Simulation summary

compound	system	theory	remark	work function with the adsorbate [eV]
pristine Cu(111)	intact adsorbed MoOCl4, adsorbed at an areal density of 1.14/nm²	r2SCAN on r2SCAN+rVV10 geometries	at best metastable, as a reacted form is lower	5.26